{"compound": "decomposition of surface-bound IrH(PF₃)₄ to surface-bound Ir(PF₃)₄ and H on Ir(111) with 5.0 coadsorbed O atoms per nm²", "system": "cell cross-section 1.61 nm^2", "method": "rev-vdW-DF2", "remark": "this method missed its lab check on clean surfaces' barriers; the saddle is mainly another motion than the bond's breaking", "energy barrier for the surface reaction from the adsorbed initial state [eV]": 0.51}
{"compound": "dissociation of adsorbed CH₃CH(CH₃)OH into CH₃C(CH₃)OH* and H* on Ru(0001) bearing 1.3 2,3-dimethyl-1,3-butadiene per nm²", "system": "1.59 nm² cell, dmbd: 2,3-dimethylbutadiene", "method": "rev-vdW-DF2", "remark": "this method missed its lab check on clean surfaces' barriers", "energy barrier for the surface reaction from the adsorbed initial state [eV]": 0.84}
{"compound": "CO* elimination from Rh(acac)(CO)₂* to Rh(acac)(CO)* on Rh(111) precovered by 15.9 Zn per nm²", "system": "1.57 nm² cell, acac: acetylacetonate", "method": "r²SCAN+rVV10//rev-vdW-DF2", "remark": "the same calculation in rev-vdW-DF2 missed its lab check on clean surfaces' barriers; the slab's lower magnetic state isn't used", "energy barrier for the surface reaction from the adsorbed initial state [eV]": 0.63, "TS energy vs. gas-phase reactant [eV]": -0.51}